First-principles data

thermal ALD of IrSi on Si-terminated IrSi(011) (axes b < a < c) from Ir(EtCp)(cod), then SiH2I2, doses: 10 Pa for 2 s then 100 Pa for 10 s, with 5 s purges, cod: 1,5-cyclooctadiene; a mean-field microkinetic model on optB88-vdW//rev-vdW-DF2 (worse than guessing on published processes) (remark: this model missed its lab check; growth from the precursor alone may be false; the model has no sink for the precursor's carbon, so any that stays limits growth; some by-products' volatility is assumed; no growth of IrSi, with solid C favoured; that may be false, as this functional puts deposition too far uphill); net Ir GPC at 400 °C 0.00 atoms/nm²; net Si GPC at 400 °C 0.00 atoms/nm²
thermal ALD of Ir on Ir(111) from Ir(MeCp)(chd), then HCHO, doses: 10 Pa for 2 s then 100 Pa for 10 s, with 5 s purges, chd: 1,3-cyclohexadiene; a mean-field microkinetic model on optB88-vdW//rev-vdW-DF2 (worse than guessing on published processes) (remark: this model missed its lab check; the model has no sink for the precursor's carbon, so any that stays limits growth; no growth of Ir, with solid C favoured; that may be false, as this functional puts deposition too far uphill); net Ir GPC at 200 °C 0.00 atoms/nm²; net Ir GPC at 300 °C 0.00 atoms/nm²; net Ir GPC at 400 °C 0.00 atoms/nm²